First-principles data

[RPBE] Zn diffusion along the (11-22)[1-100] symmetric tilt grain boundary in hcp Ru (remark: the same calculation in r2SCAN missed its lab check): migration barrier of the pair of substitutional Zn and a vacancy on Ru sites (along [1-100]) = 1.75 eV, migration barrier of the pair of substitutional Zn and a vacancy on Ru sites (along [11-2-3]) = 1.32 eV